First-principles data

amorphous Si2N2O substrate exposing 1.7 NH2, 3.4 OH and 3.4 NH sites per square nanometer, reaction O-H* + PCl3 → O-PCl2* + HCl, cell footprint 1.18 nm², gas pressure set to 10 Pa; transition-state theory on r2SCAN+rVV10 (remark: this method missed its lab check on sticking probabilities; its edge-sharing tetrahedra may be unusually reactive; one patch of a glass that a learned potential made; the slab has a lower form; with estimated vibrations); log10 of the prefactor of the reaction from the adsorbed state in s⁻¹ at 250 °C: 11.0; log k (base 10, k in s⁻¹) for the surface reaction from the adsorbed state at 250 °C: 1.5
hydroxylated monoclinic ZrO2 (-111) surface with a bridging OH density of 4.5 nm⁻², reaction [C4H8O]H* + Ru(EtCp)2 → [C4H8O]Ru(EtCp)* + EtCpH (Ru(EtCp)2 = bis(ethylcyclopentadienyl)ruthenium) at a full inhibitor layer of butanal (bound by butanal + H* → C4H9O*; 3.0 per nm²), less one molecule per cell,, cell footprint 1.33 nm², gas pressure set to 10 Pa; transition-state theory on r2SCAN+rVV10 (remark: not checked against measurements; an unconfirmed saddle; with estimated vibrations); log10 of the prefactor of the reaction from the adsorbed state in s⁻¹ at 250 °C: 12.5; log k (base 10, k in s⁻¹) for the surface reaction from the adsorbed state at 250 °C: -12.9